DFT results

Calculations on ordered Ta0.5Nb0.5P [#25] (+0.75% (010) biaxial strain) with r2SCAN yield a lattice parameter along the a axis of 3.356 Å, a lattice parameter b of 3.311 Å, a unit-cell parameter c of 11.51 Å, a density ρ of 8.716 g/cm^3, an average nearest-neighbor distance of 2.540 Å and a min. Ta–1NN distance of 2.532 Å.
Calculations on MgAgO2 [#65] with SCAN yield a calculated band gap of 0.00 eV.
With HSE06, we obtain for Mg2HgZn3Te6 [#156] a calculated band gap of 1.41 eV.
Calculations on Zn2Y [#191] with PBEsol yield a lowest Γ-point phonon frequency excluding acoustic modes (imaginary reported as negative) of 123.9 cm^-1.
With r2SCAN, we obtain for Hf2CoN [#63] a lowest Γ-point phonon frequency excluding acoustic modes (imaginary reported as negative) of 28.81 cm^-1.
Calculations on NaLaHfSnO6 [#146] with WC yield a V/N of 13.2 Å^3/atom.
Calculations on KLiCdSe2 [#156] with PET-MAD-S 1.6 (machine-learned potential) (remark: without LO-TO splitting) yield a highest Γ-point phonon frequency of 304 cm^-1.
With LDA, we obtain for Rb2InBiI6 [#146] a directionally averaged hole effective mass (harmonic mean) of 0.110 m_e.